Simulation summary

| Formula | Case | Method | Remark | Relative change in ideal tensile strength versus bulk loaded along the same direction in the primitive cell [%] |
|---|---|---|---|---|
| Σ35 (513)[11-2] symmetric tilt grain boundary in fcc Cu | tensile loading along the GB normal, 0 K, lateral cell constrained, 40 sites, minimum in-plane width 4.4 Å, GBs 12 Å apart | r²SCAN | not checked against measurements; the boundary rearranged before its highest stress | -16.5 |